DFT results

* W_i in amorphous GeS₂, net charge +4, mean of per-cell minimum-energy sites: r²SCAN (remark: this method missed its lab check; a learned potential made the glass; the guest binds to a flaw of the glass in some cells) shortest W–X distance (X = any atom) 2.12 angstrom
* cubic platinum [Fm3̄m, no. 225], W solute substituting for Pt at the 60° dislocation with Burgers vector 1/2⟨110⟩, b = 1/2⟨110⟩, line direction ⟨110⟩, slip plane (111), defect spacing of 8.3 Å along the line: PBEsol dNN(W) in the bulk 2.73 angstrom, net charge on the tungsten atom from Löwdin population analysis, in the bulk 0.25 e
* cubic silicon [Fd3̄m, no. 227], tungsten on the silicon site at the undissociated screw dislocation, Burgers vector 1/2⟨110⟩, line along ⟨110⟩, core structure: glide set, reconstructed with a double period, one defect per 15.4 Å of line: r²SCAN d_min(W–X) in bulk, X = any neighboring atom, charge state 0 2.44 angstrom, Löwdin atomic charge on W in the bulk (q = 0) 0.45 e, local magnetic moment of W in the bulk host, charge state 0 (Hirshfeld partitioning) 1.46 μB, ΔV_rel (bulk, q = 0) 6.2 Å³